Within PET-OMAD-S (machine-learned potential), TiWO5 in Pmm2 (ε_[010] = +1.6%, uniaxial) is found to have a volume of 13 Å³/atom.